Compound  Symmetry  Theory  Result
Pt2 Ru1  No. 71  DFT (r2SCAN)  average interband ε₂ between 800 and 2500 nm 77
Co1 F9 Ga2  No. 12  r2SCAN+U  mean Bader effective charge Q<sub>B</sub> of Co 2.08 e; mean Bader effective charge Q<sub>B</sub> of Ga 2.27 e; mean Bader effective charge Q<sub>B</sub> of F -0.74 e
LuAgPb  P-62m  DFT (r2SCAN)  atomic volume 23.6 A^3/atom
C<sub>8</sub>H<sub>4</sub>KNO<sub>2</sub>  No. 14  r2SCAN+rVV10 shifted to the HSE06 gap  refractive index at 589 nm for light polarized at 22° to a 1.58; refractive index along the b axis at 589 nm 1.93; refractive index (589 nm, 38° from c) 2.06